Calculated properties

1. PdHf2O6 (space group Pnma, No. 62): r2SCAN E_f -2.65 eV atom⁻¹
2. Ta5MoC4 (space group P4mm, No. 99): r2SCAN E_f -0.60 eV atom⁻¹